Calculated properties

- trigonal ordered Cd0.5Hg0.5S0.5Te0.5 (P3m1, No. 156): PET-MAD-S 1.6 (machine-learned potential) E_f -0.4 eV/atom
- rhombohedral NiFe (R-3m, No. 166): r2SCAN+rVV10 (remark: doubtful: it includes the strain energy of another functional's geometry) E_f 0.0 eV/atom
- hexagonal Sc6PtTe2 (P-62m, No. 189): r²SCAN E_f -1.0 eV/atom
- rhombohedral MgLa2SiSe6 (R-3, No. 148): PBEsol+D3 E_f -1.3 eV/atom
- tetragonal Sc5Ag4Sn (P4/mmm, No. 123): r2SCAN-L E_f -0.3 eV/atom
- tetragonal CoNi2Si3 (P4/mmm, No. 123): r²SCAN E_f -0.3 eV/atom
- trigonal ZrCr2SiC4 (P3m1, No. 156): MS-PBEl E_f 0.2 eV/atom
- cubic NiMo (Pm-3m, No. 221): LDA E_f 0.3 eV/atom
- triclinic C10H8ClNO2S (P-1, No. 2): LDA (remark: doubtful: it includes the strain energy of another functional's geometry) E_f -0.1 eV/atom
- tetragonal MgCu2GeSe4 (I-4, No. 82): HSE06 E_f -0.6 eV/atom
- Mn6CoPtNi4 (Amm2): PET-OMat-S (machine-learned potential) E_f -0.1 eV/atom
- hexagonal La3CoInS7 (P6_3, No. 173), FM: r²SCAN (remark: doubtful: it includes the strain energy of another functional's geometry) E_f -1.8 eV/atom
- tetragonal TiPt7 (I4/mmm, No. 139): LDA (remark: doubtful: it includes the strain energy of another functional's geometry) E_f -0.5 eV/atom
- GeC (R3m): PET-MAD-S 1.6 (machine-learned potential) E_f 0.3 eV/atom
- Ir3P2 (P-4m2): MS0 (remark: doubtful: it includes the strain energy of another functional's geometry) E_f -0.1 eV/atom
- Cu2SnS2Te (Imm2): PBEsol E_f -0.3 eV/atom